Calculated properties

Within HSE, amorphous indium tin oxide (In:Sn = 5:1 in atomic ratio) with interstitial hydrogen (155-atom cell, configuration 6, Fermi energy at the conduction band edge, ½H₂ reference) (remark: a learned potential made the glass; not checked against measurements) is found to have a formation energy at the most stable site (charge +1) of -1.75 eV and a formation energy at the most stable site (charge -1, counting only the hydride at -1) of 1.36 eV.

amorphous indium tin oxide (In:Sn = 9:1 in atomic ratio) with interstitial hydrogen (153-atom cell, configuration 1, Fermi energy at the conduction band edge, ½H₂ reference) was studied in HSE (remark: a learned potential made the glass; not checked against measurements; includes a lasting rearrangement of the glass), where its formation energy at the most stable site (charge -1, as a hydroxyl beside two trapped electrons) equals 0.68 eV.

Within HISS, a-In-Sn-Zn-O (In:Sn:Zn = 3:1:2) containing an H_i defect (145-atom cell, configuration 6, Fermi energy at the conduction band edge, ½H₂ reference) (remark: a learned potential made the glass; not checked against measurements; includes a lasting rearrangement of the glass) is found to have a formation energy at the most stable site (charge -1, as a hydroxyl beside two trapped electrons) of 0.07 eV.

Within HSE06 (relaxed in HSE06), interstitial H in amorphous In-Ge oxide (In:Ge = 5:1) (155-atom sample no. 2, Fermi level at the conduction band minimum, against ½H2) (remark: a learned potential made the glass; not checked against measurements; includes a lasting rearrangement of the glass) is found to have a formation energy at the most stable site (charge -1, as a hydroxyl beside two trapped electrons) of 0.01 eV.

amorphous indium hafnium oxide (In:Hf = 5:1 in atomic ratio) with interstitial hydrogen (155-atom cell, configuration 4, Fermi energy at the conduction band edge, ½H₂ reference) was studied in HSE06 (relaxed in HSE06) (remark: a learned potential made the glass; not checked against measurements; includes a lasting rearrangement of the glass), where its formation energy at the most stable site (charge -1, as a hydroxyl beside two trapped electrons) equals -0.82 eV.